Compound  Symmetry  Case  Method  Remark  Result  experiment
Sn<sub>4</sub>S<sub>5</sub>  I4/m, no. 87  under biaxial strain of -1.2% in the (110) plane  PET-OMAD-S (machine-learned potential)  -  lowest zone-center optical phonon frequency (negative if imaginary) 67.94 cm⁻¹  -
Co2Sn3Ge  Pn-3m  -  HSE06  -  mean atomic volume 17.9 Å3/atom  -
black phosphorus  Cmce, no. 64  +1.5% [100]/[001] shear strain  rVV10  -  mean density of states in a window of roughly ±0.2 eV centred on E<sub>F</sub> 0.022 states/eV per atom; energy difference ΔE with respect to the unstrained lattice 0.759 meV atom⁻¹; tangential stress 0.794 GPa  -
Ga<sub>2</sub>In<sub>2</sub>SbAs<sub>3</sub>  C2, no. 5  -  r2SCAN  -  maximum zone-centre vibrational frequency of the computational cell 249.7 cm⁻¹; ΔH<sub>mix</sub> relative to InGaAs<sub>2</sub> (I-42d) and InGaSb<sub>2</sub> (I-42d) 16.37 meV atom⁻¹  -
HfTi2Si6  C222  -  r2SCAN  -  intrinsic resistivity at 300 K 15.4 μΩ·cm  -
Au<sub>2</sub>AgMg<sub>3</sub>Ca<sub>6</sub>  Cmmm, no. 65  -  AM05  -  mean density of states in a window of roughly ±0.4 eV centred on E<sub>F</sub> 0.730 states/eV per atom  -
Hf<sub>2</sub>Sb  Fmmm, no. 69  -  MACE-MPA-0 (machine-learned potential)  -  maximum zone-centre vibrational frequency of the computational cell 170.8 cm⁻¹  -
Sn<sub>2</sub>CdAs<sub>2</sub>  R-3m, no. 166  -  r2SCAN  without LO-TO splitting  maximum zone-center phonon frequency (no LO-TO splitting) 184 cm⁻¹  -
Sn<sub>3</sub>HfS<sub>8</sub>  R-3m, no. 166  lattice parameters set to TiSn<sub>3</sub>S<sub>8</sub> values  HSE06  -  theoretical energy gap 1.61 eV  -
NbRu3  Pm-3m  on the lattice of NbNi3  HSE06  -  theoretical energy gap 0.00 eV  unstrained NbRu3 (phase not stated): band gap 0 eV (a metal, no gap)
GaAl3N4  P3m1  at 5 GPa  r2SCAN  -  unit cell dimension a 3.102 Å; c 9.991 Å; mass density 4.122 g/cc; mean nearest-neighbour distance 1.884 Å; d<sub>min</sub>(Ga–first shell) 1.910 Å; longest Ga–X distance (X = first-shell neighbor) 1.954 Å  -
ZrZn2Ga  P4/mmm  -  PET-OMAD-S (machine-learned potential)  -  formation energy -0.45 eV/atom  -